First-principles data

formula; system; functional; shortest bond length between an In atom of the adsorbate and an Rh atom of the surface [Å]
InMe3 adsorbed on bare Rh(111); coverage 1.01 per nm², reacted: split into InCH3 (on Rh) and 2 × CH3 (on Rh), 2 In-C bonds opened; rev-vdW-DF2; 2.66